DFT results

Crystal, Symmetry, Case, Method, Remark, Result
Ni₉Zn₂Ga₇, Cmmm, -, r2SCAN, -, volume 11.9 Å³ per atom
Mn₂Rh₃Bi, P3̄m1, (0001) surface, r2SCAN, -, surface energy 1.32 J/m²
Sr₃Al₂N₄, Pnna, -, DD-RSH-CAM with spin-orbit coupling, -, calculated excess of the least direct gap over the band gap by DD-RSH-CAM 0.07 eV
Ag4Co3ReTe16, P-1, -, r²SCAN+rVV10, -, volume 24.5 Å³ per atom
LaBiOS₂, Pmn2₁, -, r²SCAN+D4, -, volume 23.0 Å³ per atom
Cs3VMo2(SO4)6, P-1, -, r²SCAN+U, the magnetic order is undecided, largest atomic moment 1.80 μB; magnetisation 0.17 T; lead of parallel spins over the best other order 0.0 meV per magnetic atom
ordered Hg₀.₅Cd₀.₂₅Zn₀.₂₅S, P2, "temperature: 300, doping: 19", r2SCAN, -, complexity factor with 10¹⁹ electrons per cm³ at 300 K 0.7; ratio of the best axis's peak power factor with electrons at 300 K to the worst axis's at that doping 1.4; complexity factor with 10¹⁹ holes per cm³ at 300 K 1.4; ratio of the best axis's peak power factor with holes at 300 K to the worst axis's at that doping 8.3
LaO, Cmcm, -, r²SCAN+rVV10, -, density 7.57 g/cm³; energy above competing phases 53 meV/atom; cohesive energy 6.62 eV/atom; states at Fermi level 0.45 per eV per atom
Zn₂PtO₄, P4₁22, -, r2SCAN, -, shear modulus 59 GPa; Young's modulus 160 GPa
Y2ScSiC, Cmcm, -, r2SCAN, -, density 4.25 g/cm³; energy above competing phases 101 meV/atom; cohesive energy 5.56 eV/atom; states at Fermi level 0.35 per eV per atom
YTaC₂, Pnma, (102) surface, r2SCAN, -, work function 3.37 eV
Os2Ga5Si, C2/m, (201) surface, r2SCAN, -, surface energy 1.06 J/m²
Th₃MnSi₅, P6̄2c, -, r2SCAN, -, formation energy -0.63 eV per atom
AcAs, Fm3̄m, -, HSE06, -, calculated band gap 0.44 eV
ordered Sc₂Mg₀.₅Zn₀.₅Cu₂, P4/m, (130) surface, r2SCAN, -, work function 3.68 eV
Ti₃V₂Si₃, P6₃/mcm, -, r2SCAN, -, mean energy of a set of vacancies 2.83 eV